Calculated properties

Fe5Co3B8 (Pm, monoclinic), neutral B-site vacancy (site 3 of 8), 32-atom cell by HSE03 => density of states N(E) averaged over approximately EF ± 0.4 eV 0.293 states/eV per atom, degree of spin polarisation around EF -12.10 %, total magnetization of the cell 27.55 μB, maximum local spin moment 2.704 μB
Fe2Al (P-3m1, trigonal) by r2SCAN meta-GGA => magnetization M 1.60 μB/atom
Li2NiCuO4 (P2/m, monoclinic), Co-for-Ni substitution, 1 in 4 by r2SCAN meta-GGA => density of states N(E) averaged over approximately EF ± 0.4 eV 0.192 states/eV per atom, degree of spin polarisation around EF 5.19 %, total magnetization of the cell 1.814 μB, maximum local spin moment 0.404 μB
aurous iodide (C2/m, monoclinic), sheet, 2 layers by MS0 => calculated smallest valence-to-conduction band gap at the same k-point 1.448 eV
Mn2Au3Al (P4mm, tetragonal) by MACE-MPA-0 (machine-learned potential) => G_VRH 27.04 GPa, isotropic Young's modulus in the Voigt–Reuss–Hill (VRH) scheme 74.75 GPa, single-crystal elastic constant C11 106.2 GPa, single-crystal elastic constant C12 97.93 GPa, single-crystal elastic constant C13 94.15 GPa, single-crystal elastic constant C33 204.4 GPa
ScPdIn2 (Cmcm, orthorhombic), (001)-oriented surface, 14.5 Å film by DFT (PBEsol) => calculated band gap 0.00 eV
CuC4N3 (Ima2, orthorhombic) by r2SCAN+D3(BJ) (remark: doubtful: it relaxed to a cell whose proportions differ from the given one's by over 8%) => me* 1.98 m0
Cs2SrCdAs2 (P-4m2, tetragonal), neutral Ar in an interstitial position, 48-atom cell, from the pure elements by DFT (PBEsol) => formation energy E_f 1.07 eV
Zr4C2SbS (P-6m2, hexagonal), Hf-for-Zr substitution (site 1 of 2), 1 in 16 by MS-B86bl (remark: doubtful: it includes the strain energy of another functional's geometry) => substitution energy E_sub 0.13 eV
Ca2TeCl2 (P-3m1, trigonal) by r2SCAN meta-GGA (remark: doubtful) => c-axis lattice parameter 8.095 Å
MgSc2In (Fm-3m, cubic) by HSE06 hybrid DFT => density of states N(E) averaged over approximately EF ± 0.4 eV 0.576 states/eV per atom
Ti4Nb4Mo4CoCu3 (P-43m) by HISS => calculated band gap 0.00 eV
ZrTaC2 (R-3m), Hf substituting for Zr, 1 in 8 by r2SCAN+SOC => density of states N(E) averaged over approximately EF ± 0.4 eV 0.245 states/eV per atom
CoPTe (Pca21, orthorhombic), (010)-oriented surface, 5.8 Å film by r2SCAN meta-GGA => mean distance to the closest neighbouring atom 2.302 Å, distance between the top and bottom atomic planes of the slab 4.372 Å, min. internuclear distance 2.201 Å
Ta3C2N (Ama2) by DFT (PBEsol) => density of states N(E) averaged over approximately EF ± 0.4 eV 0.451 states/eV per atom, formation energy referenced to the P-62m phases of TaN and TaC -34.94 meV per atom
Ir2ZnGa (Fm-3m, cubic), Sn-for-Ga substitution, 1 in 8 by r2SCAN meta-GGA (remark: doubtful) => density of states N(E) averaged over approximately EF ± 0.4 eV 0.246 states/eV per atom